{"compound": "LiAcMo3O8", "space_group": "P3m1", "method": "r²SCAN+U", "⁷Li quadrupolar coupling constant [MHz]": 0.235}
{"compound": "lead hafnium oxide (PbHfO3)", "space_group": "Ima2", "method": "r²SCAN", "conduction-band density of states effective mass [mₑ]": 0.40, "lightest principal electron mass [mₑ]": 0.26, "largest principal value of the conduction-band effective mass tensor [mₑ]": 0.51, "vertical energy gap from the conduction band edge to the next band up [eV]": 1.52, "density of states effective mass of holes mdh [mₑ]": 0.89, "hole effective mass in the lightest direction [mₑ]": 0.48}
{"compound": "LaInGeO", "space_group": "P4/nmm", "method": "HSE06", "calculated bandgap [eV]": 0.00}
{"compound": "NbS2Cl2", "space_group": "P-1", "system": "temperature: 300", "method": "r²SCAN+D4", "maximum over directions of the lattice thermal conductivity (LTC) at room temperature using r²SCAN with a dispersion correction [W/(m K)]": 12.1, "lattice thermal conductivity anisotropy κ_max/κ_min at room temperature (dispersion-corrected r2SCAN)": 11.3, "average lattice thermal conductivity κL at room temperature without isotope scattering (Boltzmann transport equation, r2SCAN) [W/(m K)]": 7.08, "mode-averaged phonon linewidth normalized by frequency at room temperature in r2SCAN with van der Waals corrections [%]": 1.0, "4ph scattering rate Γ_4ph normalised by the total rate for heat-carrying modes at room temperature (BTE with r2SCAN force constants) [%]": 5, "mean free path above which phonons carry half of the heat at room temperature (Boltzmann transport, r²SCAN) [nm]": 55.0}
{"compound": "Mg2BeZn3", "space_group": "R-3m", "method": "r²SCAN", "formation energy [eV/atom]": -0.08}
{"compound": "HgTaS2", "space_group": "R-3m", "method": "r²SCAN+rVV10", "magnetic moment [μB per atom]": 0.00}
{"compound": "beta-tin-type indium(III) antimonide", "space_group": "I-4m2", "method": "r²SCAN", "formation energy [eV/atom]": -0.04, "expt.": "InSb (F-43m): formation enthalpy -30.5 kJ/mol (298.15 K)"}
{"compound": "Zn4SbPI2", "space_group": "I-4", "system": "gap: G0W0, wavelength: 1550, thickness: 500", "method": "G0W0@r²SCAN", "calculated G0W0 band gap to which the spectrum is shifted [eV]": 2.62}
{"compound": "1T-tin(IV) selenide", "space_group": "P-3m1", "method": "derived from HSE06+D3 and from r²SCAN's bands fitted to HSE06's (with spin-orbit coupling)", "calculated Eg^SOC [eV]": 1.07, "expt.": "band gap 1.03 eV (CdI2 type, single crystal, 77 K, indirect, forbidden transitions, phonon energy ignored, optical absorption edge)"}
{"compound": "Rb2Zn4As3H", "space_group": "P-3m1", "method": "HSE06", "calculated smallest valence-to-conduction band separation at the same k-point [eV]": 0.74}
{"compound": "Cs3Ta3O6(BO3)2", "space_group": "P31m", "method": "r²SCAN", "volume per atom [A^3/atom]": 14.0}
{"compound": "LiGa(CN2)2", "space_group": "C2/m", "method": "r²SCAN+D4", "wavenumber of the lowest optical phonon at the Γ point [1/cm]": 186, "highest zone-centre phonon wavenumber with the longitudinal-optical (LO) correction [1/cm]": 2286}